First-principles data

We ran r2SCAN on HSE06 geometries on B on C's site next to interstitial H in 3C-SiC (F-43m) (3C polytype, charge +1, spin 1/2, about C2v symmetry, nucleus: C with 4 Si at 1.87 to 1.89 Å, 3.12 Å from the atom with the most spin, mean of 4 alike) (remark: probably depends on the cell's size; in a test radical the isotropic part was over 25% off the all-electron value) and found that its isotropic ¹³C hyperfine coupling a is 3.61 MHz and its axial ¹³C hyperfine coupling b (A∥ = a + 2b) is 2.75 MHz.
We ran DD-PBE0 on HSE06 geometries on Mg on C's site next to O on C's site in C (Fd-3m) (charge 0, spin 1, about Cs symmetry, nucleus: C with 4 C at 1.53 to 1.55 Å, 6.13 Å from the atom with the most spin, mean of 2 alike) (remark: the ground state is unsure) and found that its isotropic ¹³C hyperfine coupling a is 11.7 MHz, its axial ¹³C hyperfine coupling b (A∥ = a + 2b) is 2.33 MHz and its net spin on the atom (in its Voronoi cell) is 0.033 electrons.